Computed values

Crystal, Symmetry, Method, Result
La₃Re₂O₁₀, No. 12, r2SCAN and HSE06, strongest infrared line wavenumber 633 cm-1; intensity of the strongest infrared line 2656 km/mol; total IR intensity 16294 km/mol; highest LO frequency of the IR-active modes 777 cm-1
AgHg2AlTe4, I-42m, HSE06+SOC, intrinsic electron or hole concentration at 600 K 7.5e+15 cm⁻³; intrinsic electron or hole concentration at 900 K 1.7e+17 cm⁻³